DFT results

trigonal MoWSeTe3 [P3m1, trigonal], As_Te (site 2 of 3), 1 in 12
functional: DFT-LDA
theoretical largest energy gap near the Fermi level: 0.345 eV
theoretical E_gap (HOMO-LUMO): 0.000 eV